[r2SCAN-D4//ωB97X-D3(BJ)] F⁻ production by DEA to gas-phase WF2Cl with WFCl as the neutral fragment (remark: not checked against measurements; a ground state's spin is unsure): thermodynamic threshold (T = 0 K) = 2.71 eV
[DFT (r2SCAN)] a-InZnO (In:Zn = 1:2), H atom (neighbours Zn at 1.71 Å (which has 4 O), Zn at 1.85 Å (3 O), In at 1.96 Å (4 O); nearest O at 2.42 and 2.52 Å) at an O vacancy holding two H (charge +1; as two H on metals; the missing O was bonded to 1 In and 3 Zn; nearest metals Zn at 1.7 Å, In at 1.9 Å, Zn at 2.2 Å, Zn at 2.7 Å and In at 3.2 Å) (remark: a learned potential made the glass; this form is never the stable one in HSE06): site-projected s spin magnetisation (PAW sphere) = 0.097 electrons
[RPBE//rev-vdW-DF2] the reaction HCOOH* → HCO* + OH* on Mo(110) precovered with 10.7 O per nm², 1.12 nm² cell (remark: the layer rearranges into a lower form than its reference; the layer has a lower arrangement that the search missed; the barrier may be far too high, as the path may not begin at the reactant's lowest pose; counts from the reactant's rearranged layer; the top may be too high, as its layer is in a higher form than the reactant's): intrinsic activation energy of the surface step, from the adsorbed reactant = 1.16 eV
[DFT (r2SCAN)] interstitial H near the interface of Al2O3 on As-terminated In0.5Ga0.5As(001), 1.2 Å into the In0.5Ga0.5As from interface 2, the lower As-terminated (001) face of In0.5Ga0.5As against Al2O3, bonded to 1 As at charge +1, bonded to 1 As at charge -1 (remark: one site in one model; includes a wider rearrangement of the stack; the same calculation in HSE06 missed its lab check): effective correlation energy U_eff at charge state 0 = -2.90 eV
[scalar-relativistic r2SCAN] Ir–Tl pair (neutral atoms, isolated), lowest electronic state found: excitation energy from the lowest to the next electron configuration found at 0.5 Å = 0.02 eV, excitation energy from the lowest to the next electron configuration found at 1.8 Å = 0.20 eV, excitation energy from the lowest to the next electron configuration found at 2 Å = 0.55 eV, excitation energy from the lowest to the next electron configuration found at 2.2 Å = 0.40 eV, excitation energy from the lowest to the next electron configuration found at 2.4 Å = 0.33 eV
[optB88-vdW//rev-vdW-DF2] splitting of chemisorbed SiBrI3 into adsorbed SiBrI2 and an iodine adatom on Si-terminated Mo3Si(110) (remark: not checked against measurements): ΔE_rxn (species adsorbed separately) = -0.56 eV
[RPBE ΔSCF on r2SCAN+rVV10 geometries] gaseous bis(cyclopentadienyl)dimethylzirconium (ZrCp2Me2), C atom (bonded to H, 2 C and Zr; one of 10 alike), isolated molecule (remark: its lab check passed, but lacked some of these elements): vacuum-referenced C 1s core-level binding energy calibrated against one experimental peak = 290.01 eV, C 1s XPS peak shift in binding energy, referenced to C with 4 bonded H neighbours in CH4 vapour = -0.83 eV
[r2SCAN+rVV10] hydrogenated amorphous silicon carbonitride (SiCN:H) with 39% H (modelled as Si36N22C28H54), one CO molecule, at one cell's bottleneck, in a ring of 13 Si, 10 C and 3 N atoms, centred 1.81 Å from the nearest atom of the undisturbed glass, closest contact O to H 2.27 Å, at the transition state (remark: the glass is a bond-switching model; for the intact gas, which may also react with the glass): QTAIM charge of the molecule = -0.03 e, bond length of the molecule = 1.138 Å, maximum atomic displacement of the glass = 0.94 Å, deformation energy of the glass = 0.26 eV